ZnTe (space group F-43m), Cr in an interstitial position by r2SCAN+rVV10 with HSE06 band edges (remark: a lower state may be missing; a charge may not be stable) -> max. stable charge state q 2 e
Si–N bond cleavage in Si(NH2)3-N(SiH3)2 (a silicon nitride cluster model) by HF2⁻ with NH4⁺ in aqueous solution, with 3 extra water molecules treated explicitly, 1 mol L⁻¹ preassembled etchant, via an associative pathway by ωB97M-V/C-PCM//B3LYP-D4 (remark: this method missed its lab check) -> Gibbs energy ΔG at 25 °C of the third intermediate (an adduct) referenced to infinitely separated reactants -45.5 kJ/mol, TS4 free energy referenced to the infinitely separated reactants (Si–N bond rupture and H transfer, 25 °C) 36.0 kJ/mol, Gibbs free energy of the product complex relative to the separated reactants at 25 °C -64.2 kJ/mol
Sc substituting for Al at the Σ5 (210)[001] symmetric tilt grain boundary in L12 Al3Sc, 0.89 solute atoms per nm² by PBEsol + Landauer transport (remark: the same calculation in r2SCAN missed its lab check on pure metals' clean boundaries; may not be converged) -> increase in resistance-area product over the clean boundary 0.25 fΩ m², RA 1.73 fΩ m², average electron reflection coefficient 50.1 %, area-normalized Landauer conductance 0.2890 ×10¹⁵ S/m²
melt-quenched amorphous InGaZnO4 (quench rate 3 K/ps), Ga atom (bonded to 4 O; 3.69 Å from the defect) at an O vacancy holding one H (charge +1; as H on metal; the missing O was bonded to 1 Ga and 2 Zn; nearest metals Ga at 1.5 Å, Zn at 2.0 Å, Zn at 2.6 Å, Ga at 2.9 Å and Ga at 2.9 Å) by HSE06 on r2SCAN geometries (remark: such values missed their lab check; a learned potential made the glass; includes a lasting rearrangement of the glass; the sign means little, as η is near 1) -> quadrupole interaction constant C_Q of the ⁷¹Ga nucleus -10.2 MHz